LaAg<sub>3</sub>Si<sub>2</sub> (space group P6/mmm, No. 191) | GGA-PBE | DOS within ~0.2 eV of E<sub>F</sub> 0.484 states/eV per atom
VMoI<sub>6</sub> (space group P-31m, No. 162) | rVV10 | DOS within ~0.2 eV of E<sub>F</sub> 0.566 states/eV per atom | spin polarization near the Fermi level 67.56 % | largest single-site spin moment (m<sub>max</sub>) 1.798 μB